Mg₂RuH₆ (Fm3̄m, #225) / HSE06 / computed minimum direct band gap: 4.560 eV
TiInBr6 (R-3) / PBEsol+SOC / density of states N(E) averaged over approximately E_F ± 0.2 eV: 0.341 states/eV per atom
YbPd₂Pt (P4/mmm, #123), biaxially strained by +1.6% in the (001) plane / LDA+SOC (remark: doubtful: the average over energy may be far from the value at the Fermi level itself, and can even change the other way) / density of states N(E) averaged over approximately E_F ± 0.2 eV: 4.338 states/eV per atom
YZnGa₂ (P4/nmm, #129), lattice parameters set to YZnSn₂ values / PBEsol / density of states N(E) averaged over approximately E_F ± 0.2 eV: 0.672 states/eV per atom
Rb2K2AgAuP2 (Pm), +1.5% biaxial strain in the (010) plane, other dimensions held / M06 / computed minimum direct band gap: 2.467 eV
Mn₂CrGeS₆ (R3, #146), under uniaxial strain of +1.5% in the [0001] direction / HSE06 / magnetic moment: 1.0 μB per atom
NaSrHgBi (F4̄3m, #216), biaxially strained by -3% in the (001) plane / HSE06 / electron effective mass m*: 0.19 m_e
Fe₂Pt (Fd3̄m, #227), tetrahedral magnetic structure / PBEsol / magnetic moment: 0.0 μB per atom